Simulation summary

DFT (r2SCAN) run on amorphous In-Ga-Zn oxide (In:Ga:Zn = 4:1:1), In atom (bonded to 6 O; to 7 O without the defect; 2.61 Å from the defect) at an O vacancy (charge 0; the missing O was bonded to 3 In and 1 Zn; nearest metals In at 1.9 Å, In at 2.2 Å, Zn at 2.5 Å, In at 2.6 Å and Ga at 3.2 Å) (remark: not checked against measurements; a learned potential made the glass; with the core hole its sign may differ) finished: In 1s binding energy shift in the initial-state approximation, relative to the In mean in the pristine film = 0.25 eV, change in the atom's initial-state In 1s binding energy on introducing the defect = 0.21 eV
rev-vdW-DF2 run on surface step Ti(CH3)Cl3* → TiCl3* + CH3* on Si-terminated C54-TiSi2(111) with a preadsorbed Ti coverage of 17.6 nm⁻², periodic surface cell of 1.36 square nanometres (remark: this method missed its lab check on clean surfaces' barriers; the clean surface's value is doubtful) finished: transition-state energy relative to that on the clean surface, both referenced to the gas phase = -3.84 eV